DFT results

Formula & Symmetry & System & expt. & Method & Remark & Result \\
\hline
Zr₂La₂O₇ pyrochlore (211) & - & - & - & HSE06, as a correction to r2SCAN & a learned potential puts a cut that couldn't be used 0.42 J/m² lower & E_vac − EC (HSE06) 0.71 eV; HSE06 ionization potential of the most stable surface 6.37 eV \\
MoTa₆ (20-3) & C2/m, #12 & - & - & r2SCAN+rVV10 & - & specific surface energy 2.96 J/m2 \\
pyrochlore Nb₂Hg₂O₇ & - & - & - & r2SCAN+rVV10 & - & ΔHf -2.06 eV per atom \\
Ni₈LaSrB₂ & P6/mmm, #191 & - & - & LDA & - & B0 170 GPa \\
Al₂CuTc & P4/mmm, #123 & - & - & r²SCAN & - & RMS Fermi velocity vF,rms 6.62 10⁵ m/s; ωp,a 5.02 eV; plasma frequency along the b axis 5.02 eV; ħω_p,c 5.08 eV \\
In5Bi2Te & Cm & (001) surface & - & r2SCAN+rVV10 & - & specific surface energy 0.41 J/m2 \\
Ta₄CaO₁₁ & P6₃22, #182 & sodium interstitial (Naᵢ) & - & the study of a defect (r2SCAN, against HSE06's band edges, with one trapped carrier's self-interaction removed) & - & defect formation energy at mid-gap under the most favorable growth conditions -1.31 eV; E_f(Na_i) at EF = E_VBM + Eg/2 with μ_Na at its elemental value -2.85 eV \\
Rh₃ScSi₂ & Imma, #74 & - & - & r²SCAN & - & mass per unit volume 7.47 g/cm3; decomposition energy (negative if stable) 35 meV atom⁻¹; cohesive energy (E_coh) 5.95 eV per atom; DOS(EF) 0.19 per eV per atom \\
Ga₃Zr₅C (11-20) & P6₃/mcm, #193 & - & - & r²SCAN & - & vacuum work function 4.44 eV \\
trirutile Ta₂MgO₆ (100) & - & - & - & r²SCAN & - & specific surface energy 1.29 J/m2 \\
AuPt₂ (01-12) & P-3m1, #164 & - & - & RPBE & - & specific surface energy 1.03 J/m2 \\
Al₄CoFe₂ (101) & I4/mmm, #139 & - & - & r²SCAN & - & specific surface energy 1.69 J/m2 \\
CsCl-type ZnGd (211) & - & - & - & r²SCAN & - & specific surface energy 1.17 J/m2 \\
anhydrite (CaSO4) & Cmcm & - & density 2.96 g/cm³ (anhydrous), cohesive energy 2887.8 kJ/mol (298 K, standard enthalpy of atomisation) & r2SCAN+rVV10 & - & mass per unit volume 3.02 g/cm3; decomposition energy (negative if stable) -272 meV atom⁻¹; cohesive energy (E_coh) 5.23 eV per atom \\
Rh₂PdSe₄ & Fd-3m, #227 & - & - & r²SCAN & - & V/N 20.1 Å3/atom \\
CdKGeAs₂ (100) & P-1, #2 & - & - & r²SCAN & - & ionization potential 2.70 eV \\
NbTiYO₆ (131) & P2₁/c, #14 & - & - & r²SCAN & - & ionization potential 7.00 eV \\
La₄N₂Se₃ & C2/c, #15 & - & - & G0W0 with spin-orbit coupling & - & calculated band gap 2.55 eV \\
HfV2Ga4 & I4/mmm & - & - & r²SCAN & - & mass per unit volume 8.65 g/cm3; decomposition energy (negative if stable) -41 meV atom⁻¹; cohesive energy (E_coh) 4.31 eV per atom; DOS(EF) 0.17 per eV per atom \\
Pt₃Mg (111) & Pm-3m, #221 & - & - & PBEsol & - & vacuum work function 4.91 eV \\
SnTiNi₂ (111) & Fm-3m, #225 & without spin polarization & - & r²SCAN & - & vacuum work function 4.76 eV \\
MoScO₂ (001) & P2/c, #13 & - & - & BEEF-vdW, on RPBE's structures & - & O adsorption energy (BEEF-vdW) -0.06 eV; N adsorption energy (BEEF-vdW) 0.76 eV; ΔE_N* − ΔE_O* from BEEF-vdW 0.82 eV \\
InNd₄Se₃ & I4/mmm, #139 & - & - & r²SCAN & - & shear modulus G 39 GPa; elastic modulus 97 GPa \\
La3Sn4 & Cmcm & - & - & PBEsol & - & shear modulus G 33 GPa; elastic modulus 83 GPa \\